DFT results

Formula  Symmetry  Case  Functional  Result
orthorhombic AuSr₂F₆  Cmce  -  r²SCAN  RMS atomic displacement (F, a axis, 298 K) 0.120 Å; √⟨u_b²⟩ of F at 298 K 0.120 Å; rms displacement of F along c at 298 K 0.120 Å
orthorhombic Ba₂OI₂  Ibam  for T = 300 K  r2SCAN+rVV10  median velocity of phonons carrying heat along the best-conducting direction 1.4 km s⁻¹; median lifetime of the phonons responsible for heat conduction along the easiest heat-flow direction 4.6 ps